First-principles data

Cs1 Fe1 N3 U1 (space group P2₁/m, no. 11) by DFT (r2SCAN) => nearest neighbours (Fe–N) 1.92 Å, nearest neighbours (U–N) 2.23 Å, nearest neighbours (Cs–N) 3.28 Å
Ga5 Nb1 Rh6 (space group Immm, no. 71) by DFT (r2SCAN) => nearest neighbours (Rh–Ga) 2.60 Å, nearest neighbours (Nb–Rh) 2.65 Å